Calculated properties

Within PBEsol on HSE06 geometries, a Ru-on-Ga substitution in GaN (gallium nitride) (charge +2, spin 1/2, about Cs symmetry, nucleus: Ga with 4 N at 1.93 to 2.03 Å, 3.26 Å from the atom with the most spin) (remark: the isotropic part lacks core polarization) is found to have a gallium-69 contact hyperfine constant of 20.7 MHz and an axial hyperfine coupling constant b of ⁶⁹Ga (with A∥ = a + 2b) of 6.68 MHz.
The complex formed by a Be-on-Ga substitution and a C-on-O substitution in beta-gallium oxide (charge 0, spin 1/2, on the Ga site with 4 O at a mean 1.84 Å and the O site with 3 Ga at a mean 1.87 Å, about C1 symmetry, nucleus: Ga with 4 O at 1.92 to 2.19 Å and 1 C at 1.99 Å, 1.99 Å from the atom with the most spin) was studied in PBEsol on HSE06 geometries (remark: this charge is never the stable one; the isotropic part lacks core polarization), where its gallium-69 contact hyperfine constant equals -57.0 MHz and its axial hyperfine coupling constant b of ⁶⁹Ga (with A∥ = a + 2b) equals 5.51 MHz.
The complex formed by an As-on-Ga antisite and H in an interstitial position in GaAs (gallium arsenide) (charge 0, spin 1/2, about C3v symmetry, nucleus: Ga with 4 As at 2.45 to 2.46 Å, 6.05 Å from the atom with the most spin, mean of 6 alike) was studied in DD-PBE0 on HSE06 geometries (remark: this charge is never the stable one; the isotropic part lacks core polarization), where its gallium-69 contact hyperfine constant equals 40.3 MHz and its axial hyperfine coupling constant b of ⁶⁹Ga (with A∥ = a + 2b) equals 1.29 MHz.